First-principles data

[HSE06] (110)-oriented TiEuO3Cl surface [C2/m], 10.7 Å thin film (remark: doubtful): computed band gap = 2.7 eV
[r2SCAN] ScSe2, 2D form: ionization energy = 6.4 eV
[r²SCAN+SOC] Al2Ni [I4/mmm], indium substituting for aluminum (InAl) (10-fold site), 1 in every 20 substituted: substitution energy = 0.7 eV
[MACE-MPA-0 (machine-learned potential)] InRh4Sr2As3 [C222], ruthenium substituting for rhodium (RuRh) (site 2 of 3), 1 in every 12 substituted: substitution energy = 0.4 eV
[MACE-MPA-0 (machine-learned potential)] Cd4STe3 [P-4m2], neutral sulfur-on-tellurium antisite defect (STe) (site 1 of 2), 32-atom host supercell, chemical potentials taken from the elemental phases: defect formation energy = -0.2 eV
[r2SCAN] RuCoAl2 [P4/mmm]: density of states within about 0.4 eV of the Fermi level = 0.589 states/eV per atom
[r2SCAN] PdNbSi [Pnma], silver substituting for palladium (AgPd), 1 in every 8 substituted: density of states within about 0.4 eV of the Fermi level = 0.509 states/eV per atom
[HSE06] Au3Cu2Zn3 [P-62m], (10-10) surface, 18.1 Å film (remark: doubtful: the k-mesh, or the interpolation on it, may be too coarse): work function = 4.3 eV
[LDA] Hg3STe2 [Cmc21], (100) surface, 6.7 Å film (remark: doubtful: it includes the strain energy of another functional's geometry): surface energy = 0.4 J/m2
[PET-OMat-S (machine-learned potential)] Zr3HfCN3 [P4mm]: volume = 12 Å³/atom
[HSE06] (11-20)-oriented Ga3BN2P2 surface [P3m1], 5.0 Å thin film: computed smallest direct gap = 1.877 eV
[LDA] RbCuMnTe2 [F222] (remark: doubtful: the gap is so narrow that the bands may be crossed or inverted): computed band gap = 0.1 eV